Calculated properties

r2SCAN predicts that Cl trapped at a vacancy of W in WN (Pm-3m) (Cl next to 3 W and 7 N, host N displaced off the lattice sites) has a shortest Cl-W distance of 2.32 Å, a shortest Cl-N distance of 2.75 Å, a distance of Cl from the nearest ideal N site (a vacated one) of 0.29 Å and a distance of Cl from the nearest vacated W site of 1.8 Å.